First-principles data

* clean GaSb(110) surface, neutral Cd atom on Ga's site, surface cell area 1.58 nm²: r2SCAN+rVV10 ⟨d(Cd–host)⟩ for the bonds of Cd in the top atomic layer 2.77 Å, mean distance from Cd in the second atomic layer to its bonded host neighbours 2.81 Å, d<sub>mean</sub> of the Cd–host bonds, Cd in the 3rd atomic layer 2.75 Å, average Cd–host bond length in the fourth layer 2.75 Å, mean Cd-host bond distance (Cd in the 6th atomic layer) 2.74 Å